DFT results

formula & symmetry & case & method & remark & result \\
\hline
ordered Hf$_{0.5}$Zr$_{0.5}$O$_{2}$ & Pc & Ta dopant on a Hf site, +1 charge state, polar o-phase, Hf and Zr ordered on alternate (001) planes & DFT (r2SCAN) & - & Bader charge of O (one atom 1.9 Å from the defect's centre) -1.26 e; Bader charge of O (mean over 3 atoms 2.0 Å from the defect's centre) -1.30 e; Bader charge of O (one atom 2.1 Å from the defect's centre) -1.30 e; Bader charge of O (mean over 2 atoms 2.2 Å from the defect's centre) -1.32 e; Bader charge of O (one atom 3.3 Å from the defect's centre) -1.32 e; Bader charge of Zr (mean over 2 atoms 3.4 Å from the defect's centre) 2.67 e \\
uncovered (110) face of tungsten & - & Mo atom (in ClMoO2; bonded to 2 O and Cl, and to 2 W of the surface) of reacted MoO2Cl2 (split into ClMoO2 (on W) and Cl (on W)), adsorption density 0.88 nm⁻² & RPBE ΔSCF on r2SCAN+rVV10 geometries & its lab check passed, but had no case like this; its calibration, in a metal, may not carry over; other products may be lower; less sure for a transition metal in a compound & core-level Mo 3d5/2 binding energy (from the Fermi level, calibrated to one measured line) 228.45 eV \\
non-crystalline Y$_{2}$O$_{3}$ & - & one H2O molecule, energetically preferred site in one glass model, centered 2.11 Å from the nearest atom of the unperturbed network, closest approach H–O at 1.58 Å, guest at rest & r2SCAN+rVV10 & a learned potential made the glass; bonds of the glass change; for the intact gas, which may also react with the glass & harmonic wavenumber of the guest with the glass held still (7th highest mode) 340 cm-1; harmonic wavenumber of the guest with the glass held still (8th highest mode) 290 cm-1; harmonic wavenumber of the guest with the glass held still (9th highest mode) 260 cm-1 \\
low quartz (SiO$_{2}$) & - & complex formed by a F dopant on an O site and a P dopant on a Si site, charge -1, spin 1/2, about C1 symmetry, nucleus: O with 2 Si at 1.59 to 1.71 Å, 2.98 Å from the atom with the most spin & hybrid DFT (HSE06) & this charge is never the stable one & isotropic ¹⁷O hyperfine coupling a -58.8 MHz; axial ¹⁷O hyperfine coupling b (A∥ = a + 2b) -3.08 MHz; quadrupole coupling eQVzz/h of ¹⁷O -5.66 MHz; field-gradient asymmetry η 0.04; net spin on the atom (in its Voronoi cell) 0.028 electrons; net s spin on the atom (in its PAW sphere) 0.006 electrons \\
wurtzite AlN & P63mc & P on N's site, charge +1, spin 1/2, about C3v symmetry, nucleus: Al with 3 N at 1.85 to 1.88 Å and 1 P at 2.22 Å, 2.22 Å from the atom with the most spin, mean of 3 alike & r2SCAN on HSE06 geometries & - & quadrupole coupling eQVzz/h of ²⁷Al 5.65 MHz; net spin on the atom (in its Voronoi cell) 0.007 electrons \\
InGaZnO$_{4}$ (amorphous, low density, 5.53 g/cm³) & - & O atom (neighbours Ga at 1.88 Å (which has 4 O), Zn at 1.96 Å (4 O), In at 2.40 Å (6 O), In at 2.41 Å (6 O)), quenched, defect-free, sample ID 3 & LAK ΔSCF on r2SCAN geometries & not checked against measurements; a learned potential made the glass & core-level O 1s binding-energy shift (relative to its element's mean in the defect-free film) -0.22 eV \\
Cu2O(100) with 5.6 bridging OH per nm² (a model of copper's native oxide) & - & reaction C3H9OSi* + H2 → C3H10OSi + H* at a full inhibitor layer of (dimethylamino)trimethylsilane (bound by SiMe3(NMe2) + H* → SiC3H9* + C2H7N; 2.8 per nm²), 1.43 nm² cell, gas at 10 Pa & transition-state theory on rev-vdW-DF2//r2SCAN+rVV10 & r2SCAN+rVV10 missed its lab check on layers' densities and losses; a higher saddle may lie on the way & log10 of the net rate per site in s⁻¹, ignoring competing reactions (150 °C) -7.8; log10 of the net rate per site in s⁻¹, ignoring competing reactions (250 °C) -5.7; log10 of the net rate per site in s⁻¹, ignoring competing reactions (350 °C) -4.3; log10 of the net rate per site in s⁻¹, ignoring competing reactions (450 °C) -3.3 \\
an isolated pair of neutral O and Tl atoms & - & lowest electronic state found, relative to the separate atoms & scalar-relativistic CCSD(T) & not checked against measurements & interaction energy (0.2 Å apart) 10152.1 eV; interaction energy (0.25 Å apart) 6310.7 eV; interaction energy (0.3 Å apart) 4080.7 eV; interaction energy (0.35 Å apart) 2746.8 eV; interaction energy (0.4 Å apart) 1923.6 eV; interaction energy (0.45 Å apart) 1386.3 eV \\
a-In-Zn-O (cation ratio In:Zn = 1:2) & - & 24 In atoms, quenched, defect-free, sample ID 2 & r2SCAN with semicore states & such values missed their lab check, which had only other elements; a learned potential made the glass & mean size of the quadrupole coupling C_Q of ¹¹⁵In (over all) 190 MHz; mean size of the quadrupole coupling C_Q of ¹¹⁵In (over the 10 bonded to 5 O) 188 MHz; mean size of the quadrupole coupling C_Q of ¹¹⁵In (over the 12 bonded to 6 O) 185 MHz \\
clean (0001) facet of Ru & - & reaction Ru(chd)(CO)3 → C9H7O3Ru* + H* (by C-H scission; Ru(chd)(CO)3 = tricarbonyl(1,3-cyclohexadiene)ruthenium) at a full inhibitor layer of acetic acid (bound by AcOH → C2H3O2* + ½ H2; 7.6 per nm²), A = 1.57 nm² per cell & r2SCAN+rVV10 & not checked against measurements; a surface atom is drawn up, over an unknown barrier; from a constrained structure, not a true saddle; the inhibitors move aside, over an unknown barrier & transition-state energy (relative to the separated reactants) 5.43 eV; activation barrier (from the adsorbed state) 5.89 eV; shift of the transition-state energy by the inhibitor (inhibited less uninhibited surface, each at its best site) 8.41 eV \\
a (001) superlattice of perovskite SrTiO3 and BaZrO3 & - & 3 and 1 cation planes in turn, stress-free, space group Pc & DFT (PBEsol) & not checked against measurements & lowest zone-center optical phonon (40-atom cell, no LO-TO splitting) 52 cm-1; highest zone-center optical phonon (40-atom cell, no LO-TO splitting) 821 cm-1 \\
GeSi3 & P-4m2 & Cr on Si's site, an ordered alloy, on the 2g site with 2 Si + 2 Ge neighbours at a mean 2.38 Å & hybrid DFT (HSE06) & this method missed its lab check on levels & emission width at 300 K (hole capture at charge -1) 0.22 eV \\